cubic Cu2Cr [Fd-3m, cubic]; GGA-PBE; volume 13.3 Å³/atom